Computed values

1. reaction CCHCHCHCHC* → 2 CHCHC* on Si/Ti-terminated C54-TiSi2(131) (axes a < b < c): rev-vdW-DF2 (remark: not checked against measurements) reaction energy with each species adsorbed separately -0.20 eV
2. OH-terminated amorphous SiO2 (4.1 OH nm⁻²), band of the O-H stretch of hydrogen-bonded OH bonded to Si (the lower in wavenumber of 2 such; one mode per cell) at the reacting site before the step O-H* + SiMe3(NC4H8) → O-SiMe2(NC4H8)* + CH4, supercell cross-section 1.5 nm²: PBEsol (remark: one small patch, and a learned potential made the glass) average length of the stretching bonds 0.993 Å
3. SiH3N(CH3)2(ads) → SiH2N(CH3)2(ads) + H(ads) on Ni-terminated δ-Ni2Si(100) (axes b < a < c), Si-precovered at 13.4 nm⁻², cell cross-section 1.05 nm^2: RPBE//rev-vdW-DF2 (remark: the surface itself rearranges; it binds differently on the clean surface) ΔETS relative to the clean surface (gas-phase reference for both) 1.72 eV
4. B2Ta [#191], lithium incorporated on the tantalum sublattice (Li(Ta)): PBEsol on r2SCAN geometries (remark: not checked against measurements) solution energy of Li relative to bulk Li and bulk Ta -0.32 eV
5. corundum (Al2O3), defect pair of magnesium incorporated on the aluminum sublattice and yttrium incorporated on the aluminum sublattice (Mg(Al)–Y(Al)), charge +1, spin 1, about C1 symmetry, nucleus: Y with 8 O at 2.07 to 3.04 Å, part of the defect, 3.11 Å from the atom with the most spin: PBEsol on HSE06 geometries spin density integrated over the atom's Voronoi cell 0.016 electrons
6. RhAl [Pm-3m], Zn on Rh's site, rich limits set by the pure elements or spontaneous vacancies, ignoring other compounds: optB86b-vdW on r2SCAN geometries (remark: not checked against measurements) Zn impurity formation energy in the Rh-rich limit, referenced to bulk Zn 2.57 eV, Zn impurity formation energy in the Al-rich limit, referenced to bulk Zn 0.84 eV
7. w-AlN, defect pair of germanium incorporated on the aluminum sublattice and a vacant nitrogen site (Ge(Al)–Va(N)), charge -1, spin 1/2, about Cs symmetry, nucleus: Al with 4 N at 1.89 to 1.90 Å, 3.27 Å from the atom with the most spin, mean of 2 alike: HSE06 (remark: this charge is never the stable one) spin density integrated over the atom's Voronoi cell 0.006 electrons, spin-up minus spin-down s occupation in the atom's PAW sphere 0.002 electrons, atomic p spin population ρp (PAW sphere) 0.003 electrons
8. β-Si3N4(0001) with 6.0 NH2 and 6.0 NH per nm², reaction N-H* + Si(NCO)4 → N-Si(NCO)3* + HNCO (first ligand exchange), 1.50 nm² cell: HSE06-D3(BJ)//r2SCAN+rVV10 theoretical band gap of the thin slab before the reaction step (surface states included) 4.14 eV, ε_HOMO of the starting slab relative to the vacuum level -4.87 eV, E_LUMO of the slab vs. vacuum (before the step) -0.73 eV, theoretical energy gap of the reacted thin slab including surface states once any gaseous product has left 4.50 eV, highest occupied level of the slab relative to the vacuum level after the reaction and removal of any gaseous product -5.53 eV, lowest unoccupied orbital energy of the slab on the vacuum scale after the step, once any gaseous product has left -1.03 eV
9. Rh2Si [Pnma], Co2Si-type structure, axes b < a < c, in shear on (101) along [010], other stresses relaxed: r2SCAN bond distance r_Rh–Si (bond with the largest elongation, shear strain 0%) 2.480 Å, bond distance r_Rh–Si (bond with the largest elongation, shear strain 1.4%) 2.499 Å, bond distance r_Rh–Si (bond with the largest elongation, shear strain 3.5%) 2.532 Å, bond distance r_Rh–Si (bond with the largest elongation, shear strain 7%) 2.602 Å, bond distance r_Rh–Si (bond with the largest elongation, shear strain 10.5%) 2.709 Å, bond distance r_Rh–Si (bond with the largest elongation, shear strain 12.2%) 2.799 Å
10. N-on-O substitutional defect near the amorphous HfO2/amorphous InGaZn4O7 heterointerface, 6.5 Å from interface 2 in a-InGaZn4O7, coordinated by 1 Ga, 1 In and 2 Zn: HSE06 (remark: one site in one model; includes a wider rearrangement of the stack; not converged with the cell's size; this method missed its lab check) defect effective U parameter centered on charge state +1 -0.42 eV, defect effective U parameter centered on charge state 0 -0.24 eV
11. monoclinic O2Zr, cobalt incorporated on the zirconium sublattice (Co(Zr)), charge +2, spin 5/2, about C1 symmetry, nucleus: O with 1 Co at 1.99 Å and 3 Zr at 2.22 to 2.67 Å, 1.99 Å from the atom with the most spin: r2SCAN on HSE06 geometries (remark: a lower, rearranged state exists; the ground state is unsure) ¹⁷O nuclear quadrupole coupling e²Qq/h -3.70 MHz, spin density integrated over the atom's Voronoi cell 0.126 electrons
12. NiSi [#62], isostructural with MnP, axes chosen so that b < a < c, one-dimensional strain normal to (001), lateral dimensions held constant: r2SCAN (remark: the structure may change to another form before the highest stress; past the first instability in r2SCAN) interatomic distance for the most elongated Ni–Ni neighbor pair under 20.2% tensile strain 3.571 Å, interatomic distance for the most elongated Ni–Ni neighbor pair under 21% tensile strain 3.617 Å, interatomic distance for the most elongated Ni–Ni neighbor pair under 21.8% tensile strain 3.690 Å, interatomic distance for the most elongated Ni–Ni neighbor pair under 22.5% tensile strain 3.722 Å, interatomic distance for the most elongated Ni–Ni neighbor pair under 24% tensile strain 3.797 Å, interatomic distance for the most elongated Ni–Ni neighbor pair under 27% tensile strain 3.910 Å